HSE06 predicts that Ir incorporated on the Si sublattice (Ir_Si) in zinc-blende Si0.5Ge0.5 (ordered alloy, spin-1/2 defect with charge 0, symmetry close to C_3v) has a total spin population on the Ge atoms of 0.42 electrons, a total spin population on the Ir atoms of 0.31 electrons and a total spin population on the Si atoms of 0.26 electrons.